First-principles data

1. cubic GaN2PdTi6 (space group Fm-3m, cubic), (100)-oriented surface: r²SCAN surface energy γ 1.97 J/m²
2. WPd7 (space group Fm-3m), (111) surface: r²SCAN surface energy γ 1.58 J/m²